| Formula | System | Functional | Remark | Result |
|---|---|---|---|---|
| protolytic elimination of HCl from RhCl₃ + N₂H₄ to form Rh(NH₂NH)Cl₂ in the gas phase | - | PBE0-D3(BJ)//ωB97X-D3(BJ) | the same calculation in ωB97M-V missed its lab check on transition metals' reaction enthalpies; a ground state's spin is unsure | 298 K reaction enthalpy -99.4 kJ mol⁻¹ |
| the gas-phase ligand exchange WF6 + BCl3 → WClF5 + BCl2F | - | PW6B95-D3(BJ)//ωB97X-D3(BJ) | not checked against measurements | 298 K reaction enthalpy -26.7 kJ mol⁻¹ |
| gas-phase abstraction Ni(tmeda)Cl2 + CH3 → Ni(tmeda)Cl + CH3Cl | tmeda: tetramethylethylenediamine | PBE0-D3(BJ)//ωB97X-D3(BJ) | the same calculation in ωB97M-V missed its lab check on transition metals' reaction enthalpies | 298 K reaction enthalpy 1.9 kJ mol⁻¹ |
| NbCl₅ + (CH₃)₃CNH₂ → Nb((CH₃)₃CNH)Cl₄ + HCl (protonolysis, gas phase) | - | r²SCAN-D4//ωB97X-D3(BJ) | the same calculation in ωB97M-V missed its lab check on transition metals' reaction enthalpies | 298 K reaction enthalpy 15.5 kJ mol⁻¹ |
| gas-phase insertion pathway from SiBr₄ + SiH₂ to SiH₂BrSiBr₃ | - | PW6B95-D3(BJ)//ωB97X-D3(BJ) | - | 298 K reaction enthalpy -246.0 kJ mol⁻¹ |
| the gas-phase insertion SiBr4 + SiCl2 → SiBr3SiBrCl2 | - | CCSD(T)//ωB97X-D3(BJ) | - | 298 K reaction enthalpy -152.6 kJ mol⁻¹ |
| the gas-phase reaction SiMe(NMe2)3 + H2O → SiMe(NMe2)2(OH) + HNMe2 | - | r²SCAN-D4//PBE0-D3(BJ) | not checked against measurements | ΔH_298K for the reaction -47.5 kJ mol⁻¹ |
| the gas-phase reaction SiCl(CH3)3 + Si(NH2)4 → Si(CH3)3(NH2) + SiCl(NH2)3 | second reactant: a molecular model of an amino group; surface modeled: silicon nitride | PBE0-D3(BJ)//ωB97X-D3(BJ) | not checked against measurements | 298 K reaction enthalpy 15.4 kJ mol⁻¹ |
| gas-phase reaction Mo(PhEt)2 → Mo(PhEt) + PhEt | PhEt: ethylbenzene | ωB97M(2)//PBE0-D3(BJ) | not checked against measurements | ΔH_298K of reaction 390.0 kJ mol⁻¹ |
| gas-phase reaction PH2(OSiMe3) → PH + SiMe3(OH) | - | ωB97M(2)//PBE0-D3(BJ) | not checked against measurements | ΔH_298K for the reaction 219.0 kJ mol⁻¹ |
| gas-phase reaction Hf(CH3)2Cp2 + HOSiH2OSiH2OH → Hf(OSiH2OSiH2OH)(CH3)2Cp + CpH | second reactant: a molecular model of a pair of neighbouring silanols; surface modeled: silica | PW6B95-D3(BJ)//ωB97X-D3(BJ) | not checked against measurements; the new group bends back onto the metal, which a surface may not allow | 298 K reaction enthalpy -11.6 kJ mol⁻¹ |
| gas-phase reaction Cu(Me-amd) → Cu + Me-amd | Me-amd: N,N'-dimethylacetamidinate | ωB97M(2)//PBE0-D3(BJ) | not checked against measurements | ΔH_298K of reaction 272.9 kJ mol⁻¹ |
| gas-phase insertion Pt(CH3)3Cp + SiH2 → Pt(SiH2CH3)(CH3)2Cp | - | PW6B95-D3(BJ)//ωB97X-D3(BJ) | the same calculation in ωB97M-V missed its lab check on transition metals' reaction enthalpies | 298 K reaction enthalpy -354.6 kJ mol⁻¹ |
| AlF₃ + HN(CH₃)₂ → Al(N(CH₃)₂)F₂ + HF (protonolysis, gas phase) | - | PW6B95-D3(BJ)//ωB97X-D3(BJ) | - | 298 K reaction enthalpy 77.9 kJ mol⁻¹ |
| gas-phase reaction InCl2(OMe) → InHCl2 + HCHO | - | ωB97M(2)//PBE0-D3(BJ) | not checked against measurements | ΔH_298K for the reaction 93.8 kJ mol⁻¹ |
| the gas-phase reaction Cu(Me-amd) → CuH + CH3NC(CH3)NCH2 | Me-amd: N,N'-dimethylacetamidinate | ωB97M(2)//PBE0-D3(BJ) | not checked against measurements | ΔH_298K of reaction 169.2 kJ mol⁻¹ |
| gas-phase ligand exchange Ni(CH2CHCH2)Cp + Al(CH3)3 → Ni(CH2CHCH2)(CH3) + Al(CH3)2Cp | - | r²SCAN-D4//ωB97X-D3(BJ) | not checked against measurements | 298 K reaction enthalpy 147.2 kJ mol⁻¹ |
| gas-phase reaction Hf(NMe2)4 → HfH(NMe2)3 + MeN=CH2 | - | PBE0-D3(BJ) | not checked against measurements | ΔH_298K for the reaction 198.2 kJ mol⁻¹; molar reaction entropy Δ_rS_m at 298 K and 1 bar 159 J/(mol K) |
| the gas-phase reaction ZnMe(NHEt) → ZnHMe + HN=CHMe | - | ωB97M(2)//PBE0-D3(BJ) | not checked against measurements | ΔH_298K for the reaction 105.8 kJ mol⁻¹ |
| gas-phase reaction B(OiPr)3 + H2O → B(OH)(OiPr)2 + iPrOH | - | CCSD(T)//PBE0-D3(BJ) | not checked against measurements | ΔH_298K for the reaction 10.0 kJ mol⁻¹ |
| the gas-phase reaction SiF2(CH3)2 → SiF(CH2)(CH3) + HF | - | RPBE//PBE0-D3(BJ) | not checked against measurements | ΔH_298K of reaction 353.0 kJ mol⁻¹ |
| gas-phase reaction WBr4 + SiH4 → WHBr3 + SiH3Br | - | r²SCAN-D4//PBE0-D3(BJ) | not checked against measurements | ΔH_298K for the reaction 42.2 kJ mol⁻¹ |
| gas-phase reaction Rh(iPr-amd)(cod) + H2 → RhH(cod) + HiPr-amd | cod: 1,5-cyclooctadiene, iPr-amd: N,N'-diisopropylacetamidinato | ωB97M-V//PBE0-D3(BJ) | not checked against measurements | ΔH_298K for the reaction 134.0 kJ mol⁻¹; Gibbs free energy change of the reaction at 298 K and 1 bar 107 kJ mol⁻¹; Gibbs free energy change of the reaction at 500 K and 1 bar 86 kJ mol⁻¹; Gibbs free energy change of the reaction at 700 K and 1 bar 67 kJ mol⁻¹ |
| the gas-phase protolysis SiH3N(CH3)2 + HCOOH → SiH2(N(CH3)2)(OCHO) + H2 | - | CCSD(T)//ωB97X-D3(BJ) | - | 298 K reaction enthalpy -102.3 kJ mol⁻¹ |